DFT results

- Σ51 (117)[1-10] symmetric tilt grain boundary in fcc Cu, pulled perpendicular to the grain boundary at 0 K with the cross-sectional lattice fixed, 48 sites, minimum width 2.5 Å, boundaries spaced 12 Å: DFT-r2SCAN (remark: not checked against measurements) change in the ideal tensile strength from the perfect crystal's (that being pulled the same way in its smallest cell) -30.8 %